Calculated properties

crystal & space group & theory & ratio of the middle to the lowest plasma frequency \\
\hline
Al$_{20}$Ti$_{36}$N$_{21}$ & P3m1 & r2SCAN & 12.7 \\